First-principles data

formula & space group & case & theory & remark & result \\
\hline
L12 scandium trialuminide & Pm-3m, no. 221 & scandium-site vacancy & DFT (PBEsol) & not checked against measurements & trace of the relaxation volume tensor -5.7 Å3; biaxial strain coefficient of the formation energy, (001) plane, tensile strain positive 51 meV/%; strain coefficient of the formation energy for uniaxial stress along [100], tension positive 21 meV/% \\
the gas-phase dissociative electron attachment e⁻ + ZrOBr2 → ZrOBr + Br⁻ & - & - & r2SCAN-D4//ωB97X-D3(BJ) & not checked against measurements & reaction threshold energy from thermochemistry at 0 K 1.07 eV \\
gaseous Ni(EtCp) & - & name: (ethylcyclopentadienyl)nickel & B2GP-PLYP-D3(BJ)//ωB97X-D3(BJ) & this method's mean absolute error is over its lab check's limit; a ground state's spin is unsure & adiabatic ionisation potential (AIP) 7.18 eV \\
Ge substituting for N in free-standing single-layer h-BN & - & - & r2SCAN+rVV10 & depends on the cell's size; a lower bound, as the guest's own compounds aren't counted; not checked against measurements & defect formation energy in the neutral charge state, B-rich limit, bulk diamond-cubic Ge as the Ge reservoir 5.26 eV; defect formation energy in the neutral charge state, N-rich limit, bulk diamond-cubic Ge as the Ge reservoir 7.94 eV \\
HCHO* → HCO* + H* on the Mo/Si-terminated (110) surface of tetragonal MoSi2 & - & - & harmonic transition-state theory on r2SCAN+rVV10//rev-vdW-DF2 & the same calculation in rev-vdW-DF2 missed its lab check on barriers & log10 of the forward rate constant in s⁻¹ at 200 °C 7.6; log10 of the forward rate constant in s⁻¹ at 300 °C 8.6; log10 of the forward rate constant in s⁻¹ at 400 °C 9.4; log10(k_rev/s⁻¹) at 300 °C, per site at unit coverages 8.1; log₁₀ of the surface reaction probability per collision from the gas phase at 300 °C 0.0 \\
WSi2 & I4/mmm & C11b structure, in hydrostatic tension & DFT (PBEsol) & - & stress under hydrostatic tension at 0.8% mean linear strain 5.25 GPa; stress under hydrostatic tension at 2% mean linear strain 12.1 GPa; stress under hydrostatic tension at 4% mean linear strain 21.0 GPa; stress under hydrostatic tension at 6% mean linear strain 27.4 GPa; stress under hydrostatic tension at 8% mean linear strain 31.7 GPa \\
Cl substituting for Cu at the coincidence interface of Al-terminated θ-CuAl2(001) with two sheets of graphene & - & one solute atom per 1.08 nm², matched at 3:20 surface cells, rotated by 15°, graphene strained by 3.5% and -0.4% & r2SCAN+rVV10 & not checked against measurements; an idealized interface, with no sites tried inside the graphene; the solute relaxes over 1 Å off that site & ΔE_seg for the lowest-energy segregation site, bulk CuAl2 substitutional reference (negative = attractive) -2.46 eV \\
amorphous HfO2 with 6.7 OH per nm² & - & reaction O-[C3H9Si]* + HfI4 → O-HfI3* + [C3H9Si]I at a full inhibitor layer of (dimethylamino)trimethylsilane (bound by SiMe3(NMe2) + H* → SiC3H9* + C2H7N; 2.5 per nm²), less one molecule per cell,, 1.19 nm² cell & r2SCAN+rVV10 & one patch of a glass that a learned potential made & Si–I distance between the reacting atoms in the transition state 2.86 Å; Hf–O distance between the reacting atoms in the transition state 1.96 Å; Si–O distance between the reacting atoms in the transition state 2.43 Å; Hf–I distance between the reacting atoms in the transition state 2.92 Å \\